1. bare Si₀.₅Ge₀.₅(100) slab with surface dimers buckled in a p(2 × 2) pattern, intact adsorbed hexafluorobutadiene, 0.82 nm⁻² coverage: r2SCAN on r2SCAN+rVV10 geometries (remark: one random arrangement of the alloy) vacuum-level shift upon adsorption (vs. the adsorbate-free surface) 0.55 eV
2. Ta₂O₅ (amorphous, 4.7 surface OH per nm²), adsorbed product of the step O-H* + O-Ta(NMe2)4* → (O)2Ta(NMe2)3* + HNMe2 (earlier: Ta(NMe2)5 binds at O-H and loses NMe2 as HNMe2), 0.79 nm⁻² coverage: r2SCAN on r2SCAN+rVV10 geometries (remark: one small patch, and a learned potential made the glass; the surface is metastable, as it has a lower form; the product may have lower forms) vacuum-level shift upon adsorption (vs. the adsorbate-free surface) -0.85 eV
3. hydroxylated α-cristobalite SiO₂(101) (single silanols, 4.9 OH/nm²), adsorbed product of the step O-VOCl2* + H → O-VOCl* + HCl (earlier: VOCl3 binds at O-H and loses Cl as HCl), 0.61 nm⁻² coverage: r2SCAN on r2SCAN+rVV10 geometries (remark: the product may have lower forms) vacuum-level shift upon adsorption (vs. the adsorbate-free surface) 0.40 eV
4. hydroxylated α-Al2O3(1-102), with 4.1 terminal OH and 4.1 bridging OH per nm², intact adsorbed acetylacetone (enol), coverage 0.82 per nm²: r2SCAN on r2SCAN+rVV10 geometries (remark: at best metastable, as a reacted form is lower) vacuum-level shift upon adsorption (vs. the adsorbate-free surface) -0.78 eV
5. bare rutile-phase SnO₂ (110) substrate, reacted HfCp(NMe2)3 (split into C9H17HfN2 (on O) and C2H6N (on Sn)), 0.78 nm⁻² coverage: r2SCAN on r2SCAN+rVV10 geometries (remark: other products may be lower) vacuum-level shift upon adsorption (vs. the adsorbate-free surface) -1.63 eV
6. HfO₂(1̄11) (monoclinic, hydroxylated, 2.3 terminal OH + 2.3 bridging OH + 2.3 H₂O per nm²), intact adsorbed acetylacetone (enol), 0.76 nm⁻² coverage: r2SCAN on r2SCAN+rVV10 geometries (remark: at best metastable, as a reacted form is lower) vacuum-level shift upon adsorption (vs. the adsorbate-free surface) -1.09 eV
7. β-Si₃N₄(0001) termination carrying 6.0 NH₂ + 6.0 NH per nm², adsorbed product of the step N-SiH(NMe2)2* + H → N-SiH(NMe2)* + HNMe2 (earlier: SiH(NMe2)3 binds at N-H and loses NMe2 as HNMe2), 0.67 nm⁻² coverage: r2SCAN on r2SCAN+rVV10 geometries (remark: the product may have lower forms) vacuum-level shift upon adsorption (vs. the adsorbate-free surface) 0.16 eV
8. hydroxylated (0001) slab of wurtzite ZnO (bridging OH: 5.6 nm⁻²), adsorbed product of the step O-H* + SnI4 → O-SnI3* + HI, 0.92 nm⁻² coverage: r2SCAN on r2SCAN+rVV10 geometries (remark: the slab has an unscreened polarization field; the product may have lower forms) vacuum-level shift upon adsorption (vs. the adsorbate-free surface) 1.48 eV